Computed values

[HSE06 hybrid DFT] trigonal selenium, -1.6% biaxial strain in the (10-10) plane: calculated E_gap = 1.2 eV; vs lab value: unstrained Se (hexagonal, P3121): band gap 1.74 eV (300 K)